Simulation summary

HSE06 predicts that interstitial lithium in rhombohedral LAO (R3̄c) (remark: this charge state isn't settled) has a closest lithium–oxygen distance, charge state +1 of 1.86 Å. HSE06 predicts that interstitial lithium in tetragonal perovskite PTO has a closest lithium–oxygen distance, charge state +1 of 1.92 Å.